When Ga₂Pd₄Mg (Cc, monoclinic) is calculated with r2SCAN, the mean Bader charge (Mg) is 1.60 e, the mean Bader charge (Pd) is -0.65 e and the mean Bader charge (Ga) is 0.49 e.

We ran r2SCAN on Zn₄AuPt (C2/m, monoclinic) and found that its mean Bader charge (Pt) is -0.94 e, its mean Bader charge (Au) is -0.76 e and its mean Bader charge (Zn) is 0.43 e.